Computed values

Formula; Space group; Case; Method; Remark; Result
Al7BN8; Cm; Fe on B's site, an ordered alloy, with the pure elements as reservoirs; r2SCAN with HSE06 band edges; not checked against measurements; "formation energy for E_F in the middle of the band gap 0.58 eV; favored charge state for the Fermi level at the gap center 0.00 e"
monoclinic ordered Sc0.125Al0.875N; Cm; Pb at the Sc position (PbSc), atomically ordered alloy, each species in equilibrium with its pure elemental phase; r2SCAN with HSE06 band edges; not checked against measurements; "formation energy for E_F in the middle of the band gap 6.14 eV; favored charge state for the Fermi level at the gap center 1 e"
Al8SbAs7; F-43m; interstitial Ag, an ordered alloy, with the pure elements as reservoirs; DFT-HSE06; "a lower state may be missing; not checked against measurements"; "formation energy for E_F in the middle of the band gap 1.61 eV; favored charge state for the Fermi level at the gap center 1 e; defect formation energy ΔH_D,q (q = +1, E_F = E_V) 0.78 eV"
cubic ordered ZnSe0.25S0.75; P-43m; Ge at the Zn position (GeZn), atomically ordered alloy, each species in equilibrium with its pure elemental phase; r2SCAN with HSE06 band edges; not checked against measurements; "formation energy for E_F in the middle of the band gap 2.60 eV; favored charge state for the Fermi level at the gap center 0.00 e"
YAG (Al5Y3O12); -; Se at the O position (SeO), using elemental reference phases for the atomic chemical potentials; rev-vdW-DF2 with HSE06 band edges; not checked against measurements; "formation energy for E_F in the middle of the band gap 7.04 eV; favored charge state for the Fermi level at the gap center 0.00 e"
monoclinic BiSbTe3; P2/m; interstitial Ni atom (Ni_i), atomically ordered alloy, each species in equilibrium with its pure elemental phase; DFT-HSE06; "an unsure finite-size correction; a lower state may be missing; a hybrid suits this metal reservoir poorly; not checked against measurements"; "formation energy for E_F in the middle of the band gap 0.41 eV; favored charge state for the Fermi level at the gap center 1 e; defect formation energy ΔH_D,q (q = +2, E_F = E_V) -0.17 eV; defect formation energy ΔH_D,q (q = +1, E_F = E_V) 0.10 eV; defect formation energy ΔH_D,q (q = 0, E_F = E_V) 0.57 eV"
antimonselite (Sb2Se3); -; Ge at the Se position (GeSe), 4c site, 3 antimony neighbours, average distance 2.87 Å, chemical potentials fixed at the pure-element values; rev-vdW-DF2 with HSE06 band edges; not checked against measurements; "formation energy for E_F in the middle of the band gap 1.37 eV; favored charge state for the Fermi level at the gap center 0.00 e"
tetragonal ordered Mg0.5Zn0.5Se; P-4m2; La at the Zn position (LaZn), atomically ordered alloy, each species in equilibrium with its pure elemental phase; DFT-HSE06; "a hybrid suits this metal reservoir poorly; not checked against measurements"; "formation energy for E_F in the middle of the band gap -1.87 eV; favored charge state for the Fermi level at the gap center 1 e; defect formation energy ΔH_D,q (q = +1, E_F = E_V) -3.34 eV"
tetragonal ordered AlSb0.5As0.5; P-4m2; H at the As position (HAs), atomically ordered alloy, each species in equilibrium with its pure elemental phase; DFT-HSE06; not checked against measurements; "formation energy for E_F in the middle of the band gap 3.40 eV; favored charge state for the Fermi level at the gap center 0.00 e; defect formation energy ΔH_D,q (q = 0, E_F = E_V) 3.40 eV; defect formation energy ΔH_D,q (q = -2, E_F = E_V) 5.98 eV"
cubic ordered Mg0.125Zn0.875Se; F-43m; interstitial Ti atom (Ti_i), atomically ordered alloy, each species in equilibrium with its pure elemental phase; DFT-HSE06; "a lower state may be missing; a hybrid suits this metal reservoir poorly; not checked against measurements"; "formation energy for E_F in the middle of the band gap 0.53 eV; favored charge state for the Fermi level at the gap center 2 e; defect formation energy ΔH_D,q (q = +3, E_F = E_V) -2.21 eV; defect formation energy ΔH_D,q (q = +2, E_F = E_V) -1.97 eV; defect formation energy ΔH_D,q (q = +1, E_F = E_V) -0.31 eV"
GaAl3P4; P-43m; Zr on Ga's site, an ordered alloy, with the pure elements as reservoirs; DFT-HSE06; "a hybrid suits this metal reservoir poorly; not checked against measurements"; "formation energy for E_F in the middle of the band gap 0.33 eV; favored charge state for the Fermi level at the gap center 1 e; defect formation energy ΔH_D,q (q = +1, E_F = E_V) -0.83 eV; defect formation energy ΔH_D,q (q = 0, E_F = E_V) 0.85 eV"
ferroelectric TaLiO3; R3c; interstitial Cu atom (Cu_i), using elemental reference phases for the atomic chemical potentials; r2SCAN with HSE06 band edges; "a lower state may be missing; the guest may have taken a host atom's site; not checked against measurements"; "formation energy for E_F in the middle of the band gap 1.25 eV; favored charge state for the Fermi level at the gap center 2 e"
cubic ordered In0.25Al0.75As; P-43m; Se at the As position (SeAs), atomically ordered alloy, each species in equilibrium with its pure elemental phase; r2SCAN with HSE06 band edges; not checked against measurements; "formation energy for E_F in the middle of the band gap -0.27 eV; favored charge state for the Fermi level at the gap center 1 e"
gamma-InSe; R3m; interstitial Ni atom (Ni_i), using elemental reference phases for the atomic chemical potentials; DFT-HSE06; "a lower state may be missing; a hybrid suits this metal reservoir poorly; not checked against measurements"; "formation energy for E_F in the middle of the band gap 0.76 eV; favored charge state for the Fermi level at the gap center 1 e; defect formation energy ΔH_D,q (q = +1, E_F = E_V) 0.18 eV; defect formation energy ΔH_D,q (q = 0, E_F = E_V) 0.88 eV"
B-Nb2O5; C2/c; Bi at the Nb position (BiNb), using elemental reference phases for the atomic chemical potentials; DFT-HSE06; "a hybrid suits this metal reservoir poorly; not checked against measurements"; "formation energy for E_F in the middle of the band gap 7.83 eV; favored charge state for the Fermi level at the gap center 0.00 e; defect formation energy ΔH_D,q (q = +1, E_F = E_V) 7.10 eV; defect formation energy ΔH_D,q (q = 0, E_F = E_V) 7.83 eV; defect formation energy ΔH_D,q (q = -2, E_F = E_V) 12.31 eV"
cuprite (Cu2O); -; interstitial Pt atom (Pt_i), using elemental reference phases for the atomic chemical potentials; DFT-HSE06; "a lower state may be missing; a hybrid suits this metal reservoir poorly; not checked against measurements"; "formation energy for E_F in the middle of the band gap 3.00 eV; favored charge state for the Fermi level at the gap center 0.00 e; defect formation energy ΔH_D,q (q = 0, E_F = E_V) 3.00 eV"
tetragonal ordered Ga0.5Al0.5Sb; P-4m2; P at the Sb position (PSb), atomically ordered alloy, each species in equilibrium with its pure elemental phase; r2SCAN+rVV10 with HSE06 band edges; not checked against measurements; "formation energy for E_F in the middle of the band gap -0.40 eV; favored charge state for the Fermi level at the gap center 0.00 e"
cubic ordered Mg0.75Cd0.25Te; P-43m; Ge at the Cd position (GeCd), atomically ordered alloy, each species in equilibrium with its pure elemental phase; rev-vdW-DF2 with HSE06 band edges; not checked against measurements; "formation energy for E_F in the middle of the band gap 1.34 eV; favored charge state for the Fermi level at the gap center 0.00 e"
rock salt PbSe; -; O at the Se position (OSe), using elemental reference phases for the atomic chemical potentials; rev-vdW-DF2 with HSE06 band edges; not checked against measurements; "formation energy for E_F in the middle of the band gap -0.37 eV; favored charge state for the Fermi level at the gap center 0.00 e"
galena (PbS); -; Bi at the S position (BiS), using elemental reference phases for the atomic chemical potentials; r2SCAN+rVV10 with HSE06 band edges; not checked against measurements; "formation energy for E_F in the middle of the band gap 2.42 eV; favored charge state for the Fermi level at the gap center -1 e"
cubic Dy2O3; Ia-3; Zr at the Dy position (ZrDy), at the 8a Wyckoff position, CN = 6 (O), d_avg = 2.28 Å, growth conditions most favourable for incorporation, Δμ(Zr) = -0.18 eV, Δμ(Dy) = -1.01 eV, zero = pure element; r2SCAN with HSE06 band edges; "the guest's 4f shell is frozen; not checked against measurements"; formation energy for E_F in the middle of the band gap -1.46 eV
Ga3AlP4; P-43m; Au on Ga's site, an ordered alloy, with the pure elements as reservoirs; rev-vdW-DF2 with HSE06 band edges; not checked against measurements; "formation energy for E_F in the middle of the band gap 2.07 eV; favored charge state for the Fermi level at the gap center -1 e"